Computed values

Within r²SCAN, SiTe4 in P-4, #81 is found to have a modulus of elasticity in shear of 9 GPa and an E-modulus of 22 GPa.